Computed values

Compound	Case	Method	Remark	log10 of the site-normalized net reaction rate in s⁻¹ at 150 °C, with competing channels neglected	log10 of the site-normalized net reaction rate in s⁻¹ at 250 °C, with competing channels neglected	log10 of the site-normalized net reaction rate in s⁻¹ at 350 °C, with competing channels neglected	log10 of the site-normalized net reaction rate in s⁻¹ at 450 °C, with competing channels neglected
amorphous HfO2 with 6.7 OH per 100 Å² of surface	reaction C2F3O2* + H2O → CF3COOH + OH* at a full inhibitor layer of CF3COOH (bound by CF3COOH + OH* → C2O2F3* + H2O; 4.2 per nm²), 1.19 nm² supercell, gas pressure 10 Pa	transition-state theory on rev-vdW-DF2//r²SCAN+rVV10	r2SCAN+rVV10 missed its lab check on layers' densities and losses; a higher saddle may lie on the way; an upper limit; one patch of a glass that a learned potential made; the loss may only thin the layer	-5.7	-4.3	-3.5	-2.9